Calculated properties

Formula, Space group, Functional, Remark, Result, experiment
SmPdIn, P-62m, r2SCAN meta-GGA, -, free-carrier plasma frequency 3.5 eV; Fermi velocity vF (rms) 0.29 ×10⁶ m/s; logarithmic moment ωln of the Eliashberg function 9.7 meV; Allen–Dynes root-mean-square phonon frequency ω2 11 meV; Eliashberg function moment 2∫ω α²F(ω) dω 140 meV²; phonon energy at which the cumulative electron-phonon coupling λ(ω) reaches half its total 10 meV, -
orthorhombic AgSr, No. 62, r2SCAN meta-GGA, -, plasma frequency along the a axis 3.6 eV; plasma frequency along the b axis 3.9 eV; ωp (E ∥ c) 2.9 eV, -
tetragonal Sn2AgZr, No. 129, PBEsol+SOC, -, plasma frequency along the a axis 4.1 eV; ωp (E ∥ c) 3.4 eV, -
hcp hafnium metal, No. 194, r2SCAN meta-GGA, -, free-carrier plasma frequency 4.3 eV; Fermi velocity vF (rms) 0.51 ×10⁶ m/s; sum of the spin-up and spin-down DOS at the Fermi energy 0.60 per eV per atom; electron–phonon coupling constant λ 0.40; electron-phonon coupling parameter for transport 0.44; phonon energy at which the cumulative transport electron-phonon coupling reaches half its total 11 meV, electron–phonon coupling constant = 0.34 (by McMillan's formula)
tetragonal Ag2Y, No. 139, r2SCAN meta-GGA, -, free-carrier plasma frequency 4.6 eV; Fermi velocity vF (rms) 0.66 ×10⁶ m/s; logarithmic moment ωln of the Eliashberg function 11 meV; Allen–Dynes root-mean-square phonon frequency ω2 14 meV; Eliashberg function moment 2∫ω α²F(ω) dω 36 meV²; phonon energy at which the cumulative electron-phonon coupling λ(ω) reaches half its total 11 meV, -
monoclinic Sc5GeS5, No. 12, r2SCAN meta-GGA, -, free-carrier plasma frequency 3.0 eV; Fermi velocity vF (rms) 0.56 ×10⁶ m/s; logarithmic moment ωln of the Eliashberg function 27 meV; Allen–Dynes root-mean-square phonon frequency ω2 29 meV; Eliashberg function moment 2∫ω α²F(ω) dω 150 meV²; phonon energy at which the cumulative electron-phonon coupling λ(ω) reaches half its total 30 meV, -
LiGa, Fd-3m, r2SCAN meta-GGA, "Its bands change steeply within kT of the Fermi level, as in a semimetal, so the values depend strongly on where the functional puts the bands' edges", free-carrier plasma frequency 2.0 eV; Fermi velocity vF (rms) 0.45 ×10⁶ m/s; sum of the spin-up and spin-down DOS at the Fermi energy 0.11 per eV per atom; electron–phonon coupling constant λ 0.22; electron-phonon coupling parameter for transport 0.26; phonon energy at which the cumulative transport electron-phonon coupling reaches half its total 18 meV, -
orthorhombic Ni7Ca2P4, No. 31, DFT (PBEsol), -, plasma frequency along the a axis 2.7 eV; plasma frequency along the b axis 1.5 eV; ωp (E ∥ c) 1.2 eV, -
L21 MnFe2Si, -, DFT (PBEsol), -, "plasma frequency per spin channel 1.9 eV; density of states at the Fermi level per spin 0.46 per eV per atom; λe-ph (spin-up and spin-down carriers, each) 0.63; transport electron-phonon coupling constant for each spin channel 0.66", -
trigonal Al4HfC4, No. 164, r2SCAN meta-GGA, -, free-carrier plasma frequency 1.7 eV; Fermi velocity vF (rms) 0.39 ×10⁶ m/s; sum of the spin-up and spin-down DOS at the Fermi energy 0.09 per eV per atom; electron–phonon coupling constant λ 0.26; electron-phonon coupling parameter for transport 0.36; phonon energy at which the cumulative transport electron-phonon coupling reaches half its total 42 meV, -
orthorhombic PtLaSi2, No. 63, r2SCAN meta-GGA, -, plasma frequency along the a axis 5.1 eV; plasma frequency along the b axis 3.4 eV; ωp (E ∥ c) 5.0 eV, -
orthorhombic ZnZr3O, No. 63, r2SCAN meta-GGA, -, free-carrier plasma frequency 3.5 eV; Fermi velocity vF (rms) 0.36 ×10⁶ m/s; logarithmic moment ωln of the Eliashberg function 17 meV; Allen–Dynes root-mean-square phonon frequency ω2 21 meV; Eliashberg function moment 2∫ω α²F(ω) dω 230 meV²; phonon energy at which the cumulative electron-phonon coupling λ(ω) reaches half its total 18 meV, -